Simulation summary

Compound, Space group, Method, Remark, Formation energy [eV atom⁻¹], observed
TlInCuCl2Br2, Cmcm, WC, -, -0.8, -
SrSi4O9, C2, r²SCAN+rVV10, -, -3.1, -
Br1 Cs1 F2, "R-3m, rhombohedral", AM05, -, -1.8, -
HgMg4S5, I-4, PBEsol, -, -1.2, -
Bi2 Ga1 La1 O6, "R3, rhombohedral", WC, doubtful: it includes the strain energy of another functional's geometry, -1.9, -
InGa5Sb3As3, Pmm2, PBEsol, -, -0.2, -
Pt2CuAl4, C2/m, rev-vdW-DF2, doubtful: it includes the strain energy of another functional's geometry, -0.6, -
TiVB6, Cm, SOGGA, -, -0.6, -
Ga1 Ge2 Sc1 Te5, "P3m1, trigonal", r²SCAN+rVV10, -, -0.4, -
In7 N2 P5, "I-4m2, tetragonal", PET-OMat-S (machine-learned potential), -, -0.1, -
Ba6SbP5, P31m, PBEsol, -, -1.0, -
Cl6 Rb1 Ta1, "C2/m, monoclinic", rSCAN, doubtful: it includes the strain energy of another functional's geometry, -1.8, "Cl6 Rb1 Ta1 (phase not stated): formation enthalpy = -1363.9 kJ/mol (single crystal, 298 K)"
NbS, I41md, PBEsol, -, -1.1, -
Co2 Ni3 Pt1 Si6, "Pm, monoclinic", MACE-MPA-0 (machine-learned potential), -, -0.5, -
Gd2Pd6In, P-3m1, HSE06, -, -0.9, -
Ca1 La2 O4, "Fd-3m, cubic", BEEF-vdW, -, -3.3, -